Calculated properties

When the splitting of surface-bound SiH3Cl into adsorbed SiH2Cl and one hydrogen adatom on the silicon-terminated (112) face of tetragonal WSi2 precovered with 12.9 oxygen atoms per square nanometer (1.24 nm² cell) is calculated with rev-vdW-DF2 (remark: this method missed its lab check on clean surfaces' barriers; the surface itself rearranges; may include a further rebuilding of the surface), the reverse activation barrier from the separately adsorbed products is 1.39 eV and the energy of the transition state relative to the gas-phase reactant is 0.75 eV.
When the conversion of one adsorbed H2O2 to 2 adsorbed OH species on the rhodium (111) surface precovered by CH2CHCH2 at an areal density of 3.0 per nm² (1.01 nm² cell) is calculated with RPBE//rev-vdW-DF2, the reverse activation barrier from the separately adsorbed products is 2.27 eV.
When the reaction Al(CH3)3* → Al(CH3)2* + CH3* on Al/Ni-terminated NiAl(110) precovered with 2.4 dmap per nm² (1.64 nm² cell, dmap: 1-dimethylamino-2-propoxide) is calculated with RPBE//rev-vdW-DF2 (remark: the layer rearranges into a higher form than its reference, and a lower one may exist; the layer rearranges into a lower form than its reference; the layer has a lower arrangement that the search missed; the saddle has no imaginary mode on a rigid slab), the reverse activation barrier from the separately adsorbed products is 0.97 eV.
When HCOOH* → HCOO* + H* on Ru(10-15) precovered with 5.9 C2H5/nm² (1.35 nm² cell) is calculated with rev-vdW-DF2 (remark: this method missed its lab check on clean surfaces' barriers; the layer rearranges into a lower form than its reference; the layer rearranges into a higher form than its reference, and a lower one may exist; the layer has a lower arrangement that the search missed; the search may have missed a lower arrangement of the layer), the reverse activation barrier from the separately adsorbed products is 1.40 eV.
When the reaction Si3H8* → SiH3SiH2* + SiH3* on Co/Si-terminated CoSi(100) precovered with 2.6 acac per nm² (1.56 nm² cell, acac: acetylacetonate) is calculated with RPBE//rev-vdW-DF2, the reverse activation barrier from the separately adsorbed products is 0.86 eV and the energy of the transition state relative to the gas-phase reactant is 0.81 eV.
When the Si3H8* → SiH3SiH2SiH2* + H* step on Si-terminated Mo3Si(110) at a N(CH3)2 precoverage of 3.7 nm⁻² (1.35 nm² cell) is calculated with RPBE//rev-vdW-DF2 (remark: the layer rearranges into a higher form than its reference, and a lower one may exist; the search may have missed a lower arrangement of the layer), the reverse activation barrier from the separately adsorbed products is 0.48 eV, the energy of the transition state relative to the gas-phase reactant is 0.15 eV and the energy of the transition state less that on the clean surface, both relative to the gas is 0.93 eV.
When SiH3Cl(ad) → SiH2Cl(ad) + H(ad) on Ni/Si-terminated NiSi(111) precovered with PF3 at 2.6 × 10¹⁴ cm⁻² (1.16 nm² cell) is calculated with optB88-vdW//rev-vdW-DF2 (remark: the same calculation in rev-vdW-DF2 missed its lab check on clean surfaces' barriers), the reverse activation barrier from the separately adsorbed products is 1.91 eV and the energy of the transition state relative to the gas-phase reactant is 0.09 eV.
We ran optB88-vdW//rev-vdW-DF2 on Ir(cyclo[CCH2CH2CHCHCH2CH2CH])* ⟶ Ir* + cyclo[CCH2CH2CHCHCH2CH2CH]* over iridium(111) with a preadsorbed N density of 3.9 nm⁻² (1.03 nm² cell) (remark: the same calculation in rev-vdW-DF2 missed its lab check on clean surfaces' barriers; the layer rearranges into a higher form than its reference, and a lower one may exist; a lower path may have been missed; DFT didn't follow the whole path; the saddle is mainly another motion than the bond's breaking) and found that its reverse activation barrier from the separately adsorbed products is 1.42 eV.